compound; system; theory; remark; calculated center of gravity of the majority-spin in-gap impurity band relative to the valence-band maximum [eV]; calculated offset from the valence band maximum to the bottom of the majority-spin in-gap dopant band [eV]; calculated upper edge of the majority-spin impurity band in the gap, measured from the valence band maximum [eV]; filling fraction of the dopant-induced majority-spin band in the gap [%]; C-projected weight of the in-gap impurity band (majority spin) [%]; contribution of the atoms neighboring C to the majority-spin in-gap impurity band [%]
heavily doped AlP (F-43m) with 1.56% substitution of Al by C ([C] = 3.8×10²⁰ cm⁻³); neutral dopants in a periodic supercell, undoped r2SCAN lattice parameters, without SOC; TASK on r2SCAN geometries; not checked against measurements; 1.76; 1.53; 1.82; 97; 25; 43